DFT results

Within DD-PBE0 on HSE06 geometries, an Au-on-Al substitution in aluminum nitride (AlN) (charge +1, spin 3/2, about C3v symmetry, nucleus: Al with 4 N at 1.87 to 1.89 Å, 3.17 Å from the atom with the most spin, mean of 6 alike) (remark: the sign means little, as η is near 1) is found to have an aluminum-27 nuclear quadrupole coupling eQV_zz/h of -3.05 MHz.
Within DD-PBE0 on HSE06 geometries, a Nb-on-Al substitution in sapphire (alumina) (charge 0, spin 1, about C3 symmetry, nucleus: Al with 6 O at 1.84 to 2.00 Å, 3.49 Å from the atom with the most spin, mean of 3 alike) is found to have an aluminum-27 nuclear quadrupole coupling eQV_zz/h of -5.04 MHz and an integrated spin magnetization in the atom's Voronoi volume of 0.004 electrons.